Calculated properties

crystal  space group  system  method  result
C26H10F4S4  P21/c  at 2 GPa  r2SCAN+D3(BJ)  lattice constant a 3.597 Å; lattice constant b 12.04 Å; lattice constant c 20.93 Å; density 1.958 g/cm³; mean distance to the nearest neighbour 1.269 Å; shortest distance from S to its first shell of neighbours 1.701 Å
Co1 Mo4 Ru3  I4/mmm  -  SevenNet-0 (machine-learned potential)  lowest optical phonon at the zone centre (negative if imaginary) 14.63 cm⁻¹
Al1 Cu4 In1 S6  Cm  uniaxial ε_[001] = +2%, ε_⊥ = 0  DFT (PBEsol)  density of states within about 0.4 eV of the Fermi level 0.510 states/eV per atom; energy relative to the unstrained cell 2.975 meV/atom; uniaxial stress, positive in tension 2.515 GPa
PtCu3  Pm-3m  +3% uniaxial strain along [110]  hybrid DFT (HSE06)  volume 13 Å³ per atom